r²SCAN run on YCuGaSi in Cmcm, No. 63 finished: net moment = 0.00 μB/atom
r²SCAN run on Tl₂AgBrCl₂ in Cmmm, No. 65 finished: net moment = 0.00 μB/atom
r²SCAN run on AlGe in P1̄, No. 2 finished: net moment = 0.00 μB/atom
r²SCAN run on SiC in R-3m finished: net moment = 0.00 μB/atom
r2SCAN+rVV10 run on Mo₄BS₈Cl₃ in P6̄, No. 174 finished: net moment = 0.00 μB/atom
r2SCAN0 run on Y2ZrO5 in Cmcm finished: net moment = 0.00 μB/atom
PBE0 run on ErBO₃ in P1̄, No. 2 (remark: 4f moments left out) finished: net moment = 0.00 μB/atom
r²SCAN run on Nb₂VC₂ in C2/m, No. 12 finished: net moment = 0.00 μB/atom